DFT results

Formula	System	Theory	Remark	Result
amorphous In-Ga-Zn oxide (In:Ga:Zn = 2:1:2)	In atom (neighbours O at 2.03, 2.04, 2.07 and 2.08 Å; nearest metal Ga at 3.01 Å; 2.4 Å from the defect) at an O vacancy (charge +2; the missing O was bonded to 2 In and 1 Zn; nearest metals In at 2.3 Å, In at 2.4 Å, Zn at 2.8 Å, In at 2.8 Å and In at 3.1 Å)	LAK on r2SCAN geometries	such values missed their lab check, which had only other elements; a learned potential made the glass	quadrupole coupling C_Q of ¹¹⁵In -227 MHz; field-gradient asymmetry η 0.50
V_O with added H near the a-HfO2/a-In3GaZn2O8 interface	at a depth of 6.4 Å in amorphous In3GaZn2O8 from interface 1	r²SCAN	one site in one model; a lower structure may be missing; the passivant doesn't stay bonded at the defect; a nearby site is lower; a lower state of another sort isn't counted; not checked against measurements	binding energy (positive if bound) relative to interstitial H 6.3 Å into the amorphous In3GaZn2O8 (Fermi level at the VBM of amorphous In3GaZn2O8) -0.18 eV; binding energy (positive if bound) relative to interstitial H 6.3 Å into the amorphous In3GaZn2O8 (Fermi level at mid-gap of amorphous In3GaZn2O8) -0.18 eV; binding energy (positive if bound) relative to interstitial H 6.3 Å into the amorphous In3GaZn2O8 (Fermi level at the CBM of amorphous In3GaZn2O8) -0.18 eV
InGaZnO4 in the amorphous phase	O atom (neighbours Ga at 1.85 Å (which has 4 O), Zn at 1.97 Å (4 O), Zn at 1.98 Å (4 O); 6.16 Å from the defect) at an O vacancy holding one H (charge 0; as H on metal; the missing O was bonded to 3 In and 1 Zn; nearest metals In at 2.1 Å, Zn at 2.3 Å, In at 2.5 Å, In at 2.8 Å and Ga at 3.0 Å)	r²SCAN	a learned potential made the glass; this form is never the stable one in HSE06	net s spin on the atom (in its PAW sphere) 0.008 electrons; net p spin on the atom (in its PAW sphere) 0.054 electrons
Ga2O3 in the amorphous phase	O atom (of a hydroxyl; neighbours Ga at 1.85 Å (which has 4 O), Ga at 1.94 Å (5 O); H at 0.969 Å; 0.97 Å from the defect) at interstitial H (charge -1; as a hydroxyl; nearest metals Ga at 2.4 Å, Ga at 2.4 Å, Ga at 2.8 Å, Ga at 3.0 Å and Ga at 3.3 Å)	HSE06 ΔSCF on r2SCAN geometries	a learned potential made the glass; metals trap two of the electrons, and in HSE06 such forms are almost never as stable as charge +1; includes a lasting rearrangement of the glass; without the cell's charged background, about 0.2 eV higher per unit of positive charge	core-level O 1s binding-energy shift (relative to its element's mean in the defect-free film) 1.41 eV